Simulation summary

At the RPBE//r2SCAN+rVV10 level, the reaction N-H* + SiMe3(NEt2) → N-SiMe3* + HNEt2 (first ligand exchange) on β-Si3N4(0001) terminated with 6.0 NH2 and 6.0 NH groups per nm² (periodic surface cell, 1.50 nm²) (remark: not checked against measurements; the by-product is still bonded) shows a reaction energy (from the separated reactants to the adsorbed products, before desorption) of 2.86 eV. At the ωB97X-D3(BJ) level, the gas-phase abstraction InF3 + SiCl3 → InF2 + SiCl3F shows a In-F distance (reacting bond in the first reactant) of 1.92 Å, a In-F Mayer bond order (reacting bond in the first reactant) of 0.91 and a Hirshfeld charge on the In in the first reactant of 0.99 e. At the r2SCAN+rVV10 level, a (0001)-oriented C surface (P63/mmc, hexagonal) (graphitic structure, 20.0 Å slab, relaxed in the 1×1 cell, cut between atomic planes 3.33 Å apart, for the outermost C atom) shows an outward displacement from the bulk site of 0.00 Å, a lateral displacement from the bulk site of 0.00 Å, a Bader charge of 0.05 e and a shortest C-C distance of 1.417 Å. At the optB88-vdW//r2SCAN+rVV10 level, the reaction Ru(tmm)(CO)3 → Ru(tmm)(CO)2* + CO (Ru(tmm)(CO)3 = tricarbonyl(trimethylenemethane)ruthenium) at a full inhibitor layer of 1,3-dimethylimidazol-2-ylidene (bound by IMe + H* → C5H9N2*; 0.7 per nm²) on amorphous SiO2 with 4.1 OH per nm² (1.45 nm² cell) (remark: not checked against measurements; one patch of a glass that a learned potential made; the slab has a lower form) shows a reaction energy (from the separated reactants to the adsorbed products) of 0.10 eV and a reaction energy (from the separated reactants to the separated products) of 0.37 eV. According to ωB97X-D3(BJ), gaseous CH2=C=CH2⁺ (doublet, cation of: allene) has a C-H bond length of 1.092 Å and a C-C bond length of 1.313 Å. At the ωB97M-V//ωB97X-D3(BJ) level, the electron-induced loss of a singly charged chlorine cation from gas-phase Ta(CF3)Cl4 leaving neutral Ta(CF3)Cl3 and 2 free electrons (remark: not checked against measurements) shows a thermochemical threshold energy at 0 K of 16.63 eV. At the r2SCAN-D4/SMD//B3LYP-D4 with no outer waters level, the aqueous conversion of [Fe(C2H6O2)(H2O)4]³⁺ (octahedral, sextet, ligand bound by 2 alcohol OH, protonated at coordinated alcohol O ×2) to [Fe(C2H6O2)(H2O)5]³⁺ (octahedral, sextet, ligand bound by 1 alcohol OH, protonated at alcohol O and coordinated alcohol O) (balanced by liquid water; ligand, in any protonation state: ethylene glycol) (remark: not checked against measurements) shows a standard Gibbs energy change at 25 °C of -2.0 kJ/mol. At the r2SCAN+rVV10 level, the reaction SiH3* → SiH2* + H* (decomposition of an adsorbed fragment; the group's H moves to a surface Ge atom that is three or more bonds from its site, and its Si atom bonds to a surface Ge atom that is two bonds from its site) at the two atoms of one dimer (Ge-SiH3 and Ge-H) on otherwise clean Si(001)-(2×1) with all first-layer atoms being Ge (periodic surface cell, 2.36 nm²) (remark: not checked against measurements) shows a reaction energy (to the product, at the best site found) of -0.33 eV. According to r2SCAN, a V_Al center in Ru2Al3 (I4/mmm, tetragonal) (remark: this method missed its lab check on diffusion in compounds; uses lower magnetic states in which it wasn't relaxed) has a migration barrier (in the basal plane) of 0.91 eV and an activation energy of diffusion, formation plus migration (in the basal plane, stoichiometric crystal at 300 °C) of 3.25 eV. At the r2SCAN+rVV10//rev-vdW-DF2 level, the SiH2(CH3)2* fragmentation step giving SiH2CH3* + CH3* on an Mo(110) slab (remark: not checked against measurements) shows a reaction energy (each species adsorbed separately) of -0.61 eV. According to ωB97M-V/SMD//B3LYP-D4, the second transition state in the aqueous cleavage of the Si-H bond of SiH2(GeH3)-H (a cluster model of SiGe) by F⁻ (3 further explicit waters, etchant at 1 mol/L, associative path; at this point: Si-H breaks and H transfer) has a Si-H Wiberg bond order (bond to the leaving group) of 0.21, an intrinsic atomic orbital charge on the central Si of 0.85 e and an intrinsic atomic orbital charge on the leaving H of -0.24 e. At the HSE06 on r2SCAN+rVV10 geometries level, the (10-10)-oriented 180° domain wall in Al0.667Gd0.333N with the wurtzite structure (zigzag inversion domain boundary (IDB*), single random configuration of 216 sites) (remark: not checked against measurements; the walls aren't all flat) shows a wall energy of 95 mJ/m² and a mean barrier for the wall to move one step, held flat of 371 mJ/m². At the r2SCAN+rVV10 level, the reaction O-H* + HfCl4 → O-HfCl3* + HCl at a full inhibitor layer of trimethoxy(propyl)silane (bound by Si(nPr)(OMe)3 + H* → SiC5H13O2* + CH4O; 1.6 per nm²), less one molecule per cell, on amorphous Ta2O5 with 4.7×10¹⁴ OH/cm² (simulation cell cross-section 1.27 nm²) (remark: not checked against measurements; one patch of a glass that a learned potential made; the slab has a lower form) shows a transition-state energy (relative to the separated reactants) of -1.23 eV, an activation barrier (from the adsorbed state) of 0.62 eV, a shift of the transition-state energy by the inhibitor (inhibited less uninhibited surface, each at its best site) of 0.15 eV and a reaction energy (from the separated reactants to the separated products) of -1.57 eV. At the transition-state theory on ωB97M-V//PBE0-D3(BJ) level, the gas-phase reaction Mo(NtBu)2(StBu)2 + H2 → Mo(NtBu)2H(StBu) + tBuSH (remark: not checked against measurements) shows a log10 of the rate per molecule in s⁻¹ under 100 Pa of the co-reactant (200 °C) of -10.7, a log10 of the rate per molecule in s⁻¹ under 100 Pa of the co-reactant (300 °C) of -8.1 and a log10 of the rate per molecule in s⁻¹ under 100 Pa of the co-reactant (400 °C) of -6.3. According to harmonic transition-state theory on r2SCAN+rVV10//rev-vdW-DF2, the reaction CH2OH* → CH2* + OH* on Mo/N-terminated β-Mo2N(001) (remark: the same calculation in rev-vdW-DF2 missed its lab check on barriers) has a log10 of the backward rate constant in s⁻¹ (300 °C, per site at unit coverages) of -1.9. According to RPBE + defect scattering theory, an Al_Si center in NiSi2 (Fm-3m, cubic) (remark: not checked against measurements; the real crystal may never be dilute in its defects) has a residual resistivity in the dilute limit of 1.65 μΩ cm per at.%. At the scalar-relativistic PBE0 level, a pair of neutral In and I atoms in vacuum (lowest state found, referenced to the free atoms) (remark: not checked against measurements) shows an interaction energy (1.4 Å apart) of 54.35 eV, an interaction energy (1.5 Å apart) of 36.20 eV, an interaction energy (1.6 Å apart) of 23.86 eV, an interaction energy (1.8 Å apart) of 9.329 eV, an interaction energy (2 Å apart) of 2.167 eV and an interaction energy (2.2 Å apart) of -1.317 eV. At the PBE0-D3(BJ) on r2SCAN+rVV10 geometries level, the reaction Si-O + H2 → Si-H + H-O of one molecule with one Si-O bond in H-free amorphous silicon oxycarbide with 9 at.% C (Si42C10O64 model) (for one 1.67 Å Si–O bond chosen for its low-energy transition state, attacked Si coordinated by 4 O, leaving O by 2 Si, Si–O–Si angle 158°) (remark: barely checked against measurements; the glass is a bond-switching model; probably about 0.2 eV too low, to judge by coupled cluster on molecules) shows a transition-state energy (relative to the free gas and the empty glass) of 1.43 eV and an activation barrier (from the molecule's lowest state beside the bond) of 1.56 eV. At the B2GP-PLYP-D3(BJ)//ωB97X-D3(BJ) level, the gas-phase dissociative ionization e⁻ + HfF2 → HfF⁺ + F + 2 e⁻ (remark: not checked against measurements; the spin-orbit correction may lower a closed shell slightly too much) shows a thermochemical threshold energy at 0 K of 13.90 eV. At the r2SCAN-D4//ωB97X-D3(BJ) level, the product complex of the gas-phase reaction Si(CH3)2(N(CH3)2)2 + Si(O)(OSiH3)3 → Si(CH3)2(N(CH3)2)(N(CH2)(CH3)) + Si(OH)(OSiH3)3 (doublet; second reactant: a molecular model of a non-bridging oxygen, which is an Si-O radical; surface modeled: silica) (remark: not checked against measurements) shows an enthalpy at 298 K relative to the separated reactants of -172.2 kJ/mol. According to HSE06 on r2SCAN geometries, an O atom (bonded to 3 In and 1 Zn; 3.56 Å from the defect) at an O vacancy holding one H (charge +1; as H on metal; the missing O was bonded to 2 In and 2 Zn; nearest metals Zn at 2.0 Å, In at 2.2 Å, In at 2.2 Å, Zn at 2.5 Å and Zn at 3.5 Å) in amorphous In-Ga-Zn-O (In:Ga:Zn = 2:1:1) (remark: such values missed their lab check; a learned potential made the glass) has a quadrupole coupling C_Q of ¹⁷O of -3.14 MHz. According to r2SCAN+rVV10, the reaction Hf(MeCp)2Me(OMe) → Hf(MeCp)2(OMe)* + Me* (Hf(MeCp)2Me(OMe) = methoxo(methyl)bis(methylcyclopentadienyl)hafnium) at a full inhibitor layer of acetic acid (bound by AcOH → C2H3O2* + ½ H2; 7.4 per nm²) on clean W(110) (simulation cell cross-section 1.48 nm²) (remark: not checked against measurements; from a constrained structure, not a true saddle) has a transition-state energy (relative to the separated reactants) of 6.66 eV, an activation barrier (from the adsorbed state) of 7.31 eV and a shift of the transition-state energy by the inhibitor (inhibited less uninhibited surface, each at its best site) of 9.75 eV. According to ωB97M-V//ωB97X-D3(BJ), the gas-phase dissociation Ta(NtBu)H⁻ → Ta(NtBu) + H⁻ (remark: not checked against measurements) has a dissociation energy at 0 K of 2.84 eV. According to rev-vdW-DF2//r2SCAN+rVV10, the reaction In* + 3 F* + 2 SiBr4(g) → In vacancy + InFBr2(g) + 2 SiFBr3(g) at a top In atom (originally bonded to 6 F) on InF3(01-12) facet (1.17 nm^2 surface supercell) (remark: r2SCAN+rVV10 missed its lab check on which materials etch) has an overall reaction energy per atom removed of 1.69 eV. At the transition-state theory on r2SCAN+rVV10 level, the reaction Ru(dmbd)(CO)3 → C9H9O3Ru* + H* (by C-H scission; Ru(dmbd)(CO)3 = tricarbonyl(2,3-dimethylbutadiene)ruthenium) at a full inhibitor layer of 3-hexyne (bound by hexyne → C6H9* + ½ H2; 3.2 per nm²) on clean Ru(0001) (1.57 nm² supercell, gas pressure 10 Pa) (remark: not checked against measurements; a product has no bond to the surface, and might desorb; assumes that the H is carried off; the inhibitors move aside, over an unknown barrier; with estimated vibrations) shows a log10 of the net rate per site in s⁻¹, ignoring competing reactions (150 °C) of -22.5, a log10 of the net rate per site in s⁻¹, ignoring competing reactions (250 °C) of -18.7 and a log10 of the net rate per site in s⁻¹, ignoring competing reactions (350 °C) of -16.2. According to LAK on r2SCAN geometries, an O atom (neighbours In at 2.09 Å (which has 4 O), In at 2.13 Å (4 O), In at 2.26 Å (6 O), In at 2.34 Å (6 O); 2.61 Å from the defect) at an O vacancy (charge +2; the missing O was bonded to 3 In and 1 Zn; nearest metals Zn at 2.5 Å, In at 2.6 Å, In at 2.7 Å, In at 2.7 Å and In at 3.0 Å) in amorphous indium zinc oxide with an atomic In:Zn ratio of 5:1 (remark: such values missed their lab check; a learned potential made the glass) has a quadrupole coupling C_Q of ¹⁷O of -1.94 MHz and a field-gradient asymmetry η of 0.69. At the PBE0-D3(BJ)//ωB97X-D3(BJ) level, the gas-phase dissociative electron attachment e⁻ + RuCpMe(CO)2 → RuCp(CO)2⁻ + CH3 (remark: not checked against measurements) shows a thermochemical threshold energy at 0 K of 0.49 eV. At the ωB97M-V//ωB97X-D3(BJ) level, the gas-phase dissociation GaPhCl2⁺ → GaCl2 + Ph⁺ (remark: not checked against measurements) shows a dissociation energy at 0 K of 2.47 eV. At the LC-ωPBE-D3(BJ)/SMD//B3LYP-D4 level, the aqueous cleavage of the Si-O bond of SiF3-OSiH3 (a cluster model of SiO2) by water (helped by ethylenediamine) (3 further explicit waters, etchant at 1 mol/L, associative path) (remark: this method missed its lab check) shows a Gibbs energy of the reactant complex relative to the separated reactants (25 °C) of 30.9 kJ/mol, a Gibbs energy of the first intermediate relative to the separated reactants (adduct, 25 °C) of -55.4 kJ/mol, a Gibbs energy of the second transition state relative to the separated reactants (Si-O forms and H transfer, 25 °C) of -16.2 kJ/mol, a Gibbs energy of the second intermediate relative to the separated reactants (adduct, 25 °C) of -51.5 kJ/mol, a Gibbs energy of the third transition state relative to the separated reactants (Si-O breaks and H transfer, 25 °C) of -14.9 kJ/mol and a Gibbs energy of the product complex relative to the separated reactants (25 °C) of -53.5 kJ/mol. According to HSE06, an O vacancy with 2 neighboring O replaced by 2 N, near the a-HfO2/a-In3GaZn2O8 interface (in the amorphous In3GaZn2O8, 0.5 Å away from interface 1) (remark: one site in one model) has a net spin moment (charge state -1) of 1 μB and a largest Hirshfeld spin of one atom, on Zn (charge state -1) of 0.26 μB. According to LAK + Landauer transport, the Σ65 (810)[001] symmetric tilt grain boundary in fcc Al (remark: the same calculation in r2SCAN missed its lab check) has a specific resistance of 0.251 fΩ m², a mean electron reflection probability of 26.4 % and a Landauer conductance per area of 1.051 ×10¹⁵ S/m². At the r2SCAN-D4//ωB97X-D3(BJ) level, the electron-induced loss of a singly charged hydrogen cation from gas-phase C2H3 leaving neutral CH2C and 2 free electrons (parent molecule: vinyl radical) (remark: not checked against measurements) shows a thermochemical threshold energy at 0 K of 17.26 eV.